Simulation summary

Crystal, System, Theory, Remark, Result
a-Si3N4 with 4.3 NH2/nm² and 4.3 NH/nm², "reaction N-H* + Hf(NO3)4 → N-Hf(NO3)3* + HNO3 at a full inhibitor layer of acetic acid (bound by AcOH + NH2* → C2H3O2* + NH3; 4.3 per nm²), cell footprint 1.16 nm²", HSE06-D3(BJ)//r2SCAN+rVV10, not checked against measurements; its edge-sharing tetrahedra may be unusually reactive; one patch of a glass that a learned potential made; the slab has a lower form, ΔE_rxn (separated reactants → adsorbed products) 0.79 eV; E(separated products) − E(separated reactants) 0.69 eV
clean (110) surface of molybdenum, "reaction Ru(EtCp)2 → C14H17Ru* + H* (by C-H scission; Ru(EtCp)2 = bis(ethylcyclopentadienyl)ruthenium) at a full inhibitor layer of butanethiol (bound by BuSH → C4H9S* + ½ H2; 5.9 per nm²), less one molecule per cell,, cell footprint 1.54 nm²", rev-vdW-DF2//r2SCAN+rVV10, "not checked against measurements; the inhibitors move aside, over an unknown barrier", ΔE_rxn (separated reactants → adsorbed products) 0.57 eV
the reaction Al(C2H5)Cl* → AlCl* + C2H5* on Al/Ni-terminated NiAl(110), -, optB88-vdW//rev-vdW-DF2, this method puts whole depositions too far uphill, energy of reaction with all species adsorbed separately 0.59 eV
reaction Ti(N(CH3)2)3* → Ti(N(CH3)2)2* + N(CH3)2* on Si-terminated C54-TiSi2(111), -, r2SCAN+rVV10//rev-vdW-DF2, this method puts whole depositions too far uphill, energy of reaction with all species adsorbed separately -0.27 eV
Ge(100) 2×1 with both atoms of every dimer bearing one Cl, "etch step (*Ge)GeCl3 + *Ge-Cl → *Ge-*Ge + GeCl4(g), where the two that stay were already bonded before the step (GeCl4 leaving, with a neighbour's Cl; once the site has reacted with 2 HCl), simulation cell with a 1.28 nm² cross-section parallel to the surface", RPBE//r2SCAN+rVV10, r2SCAN+rVV10 missed its lab check on desorption; includes the strain of a crowded layer, net reaction energy after product desorption -0.95 eV; reaction energy of the product desorption step -0.65 eV
clean (0001) surface of ruthenium, "reaction [C4H9N]H* + Hf(NMe2)4 → [C4H9N]Hf(NMe2)3* + HNMe2 (Hf(NMe2)4 = tetrakis(dimethylamido)hafnium) at a full inhibitor layer of butylamine (bound by BuNH2 → C4H10N* + ½ H2; 2.5 per nm²), cell footprint 1.57 nm²", optB88-vdW//r2SCAN+rVV10, not checked against measurements, ΔE_rxn (separated reactants → adsorbed products) -0.42 eV
clean (110) surface of tungsten, "reaction Ru(dmpd)2 → C14H21Ru* + H* (by C-H scission; Ru(dmpd)2 = bis(2,4-dimethylpentadienyl)ruthenium), cell footprint 1.13 nm²", r2SCAN+rVV10, not checked against measurements, "annealed-surface reaction energy, separated reactants to adsorbed products -6.05 eV"
amorphous HfO2 with 6.7 OH per nm², "reaction O-[C4H12NSi]* + HfCp(NMe2)3 → O-Hf(C5H5)(NMe2)2* + [C4H12NSi]NMe2 (HfCp(NMe2)3 = (cyclopentadienyl)tris(dimethylamido)hafnium) at a full inhibitor layer of bis(dimethylamino)dimethylsilane (bound by SiMe2(NMe2)2 + H* → SiC4H12N* + C2H7N; 1.7 per nm²), less one molecule per cell,, 1.19 nm² cell", ωB97M-V//r2SCAN+rVV10, not checked against measurements; one patch of a glass that a learned potential made, ΔE_rxn (separated reactants → adsorbed products) -1.35 eV; E(separated products) − E(separated reactants) 0.01 eV
H2(ads) + Cl(ads) → HCl(ads) + H(ads) on Si-terminated tetragonal WSi2(112), -, rev-vdW-DF2, not checked against measurements, energy of reaction with all species adsorbed separately 0.76 eV
clean (111) surface of copper, "reaction HfCp2Cl2 → Hf(C5H5)Cl2* + C5H5* (HfCp2Cl2 = dichlorobis(cyclopentadienyl)hafnium), cell footprint 0.88 nm²", rev-vdW-DF2//r2SCAN+rVV10, not checked against measurements, ΔE_rxn (separated reactants → adsorbed products) -0.62 eV
Al(Me-amd)(CH3)(ads) → Al(CH3)(ads) + Me-amd(ads) on CoAl(110) (Al/Co-terminated), "Me-amd: N,N'-dimethylacetamidinate", rev-vdW-DF2, this method puts whole depositions too far uphill, energy of reaction with all species adsorbed separately -0.24 eV
elementary step CC(O)O* + * → CO2* + C* on Ir(211), -, rev-vdW-DF2, not checked against measurements, energy of reaction with all species adsorbed separately -0.03 eV
dissociation of adsorbed CH3CCH2 into adsorbed CH2CCH2 and an adsorbed H atom on Ni-terminated δ-Ni2Si(100) (axes b < a < c), -, r2SCAN+rVV10//rev-vdW-DF2, not checked against measurements, energy of reaction with all species adsorbed separately 0.37 eV
amorphous SiO2 surface with an OH density of 4.1 nm⁻², "reaction Ru(acac)2(CO)2 → Ru(acac)2(CO)* + CO (Ru(acac)2(CO)2 = bis(acetylacetonato)dicarbonylruthenium), cell footprint 1.45 nm²", rev-vdW-DF2//r2SCAN+rVV10, not checked against measurements; one patch of a glass that a learned potential made; the slab has a lower form, "ΔE_rxn (separated reactants → adsorbed products) 0.38 eV; E(separated products) − E(separated reactants) 0.59 eV; byproduct desorption energy, E_des 0.21 eV"
CH3CHCH2N(CH3)CH3* → CH3N(CH3)CH2CHCH2* + H* on Ni/Si-terminated NiSi(111), -, rev-vdW-DF2, not checked against measurements, energy of reaction with all species adsorbed separately -0.13 eV
amorphous MoO3 with 4.1 OH/nm² (model of the native oxide on Mo), "reaction [C4H9S]* + Hf(NMe2)4 → NMe2* + [C4H9S]Hf(NMe2)3 (Hf(NMe2)4 = tetrakis(dimethylamido)hafnium) at a full inhibitor layer of butanethiol (bound by BuSH + OH* → C4H9S* + H2O; 4.1 per nm²), less one molecule per cell,, cell footprint 1.46 nm²", HSE06-D3(BJ)//r2SCAN+rVV10, not checked against measurements; in the adsorbed product the ligand only bridges to the surface; one patch of a glass that a learned potential made, ΔE_rxn (separated reactants → adsorbed products) -0.07 eV
reaction of Ti(N(CH3)2)2Cl2* with AlI2* to form Ti(N(CH3)2)2Cl* and AlClI2* on Al-terminated Al3Ti(110), -, RPBE//rev-vdW-DF2, this method puts whole depositions too far uphill, energy of reaction with all species adsorbed separately -0.17 eV
reaction Rh(Cp)* → Rh* + (Cp)* on Rh(111), -, RPBE//rev-vdW-DF2, this method puts whole depositions too far uphill, energy of reaction with all species adsorbed separately 0.69 eV
amorphous Al2O3 surface with an OH density of 7.2 nm⁻², "reaction C2H3O2* + H* → AcOH at a full inhibitor layer of acetic acid (bound by AcOH + OH* → C2H3O2* + H2O; 5.4 per nm²), cell footprint 1.11 nm²", rev-vdW-DF2//r2SCAN+rVV10, r2SCAN+rVV10 missed its lab check on layers' densities and losses; one patch of a glass that a learned potential made; the slab has a lower form, ΔE_rxn (adsorbed products) 1.23 eV
bare TiN(100), "reaction [C2H6N]* + Mo(PhEt)2 → [C2H6N]Mo(PhEt)* + PhEt (Mo(PhEt)2 = bis(ethylbenzene)molybdenum) at a full inhibitor layer of bis(dimethylamino)dimethylsilane (bound by SiMe2(NMe2)2 → SiC4H12N* + C2H6N*; 1.1 per nm²), less one molecule per cell,, 1.78 nm² cell", rev-vdW-DF2//r2SCAN+rVV10, not checked against measurements; a structure isn't fully relaxed; the separated products may be too high, E(separated products) − E(separated reactants) -0.55 eV
elementary step Al(C2H5)3Cl* + * → Al(C2H5)3* + Cl* on Al3Ta(110) with Al termination, -, RPBE//rev-vdW-DF2, this method puts whole depositions too far uphill, energy of reaction with all species adsorbed separately 0.09 eV
elementary step CH3CH2CH3* + * → CH3CH2CH2* + H* on Mo3Si(110) with Si termination, -, rev-vdW-DF2, not checked against measurements, energy of reaction with all species adsorbed separately 0.20 eV
reaction OH* → H* + O* on Mo/Si-terminated tetragonal MoSi2(110), -, RPBE//rev-vdW-DF2, not checked against measurements, energy of reaction with all species adsorbed separately -0.28 eV
elementary step CH3CH(CH3)NH* + * → CH3CH(CH3)N* + H* on CoSi2(111) with Si termination, -, r2SCAN+rVV10//rev-vdW-DF2, not checked against measurements, energy of reaction with all species adsorbed separately 0.79 eV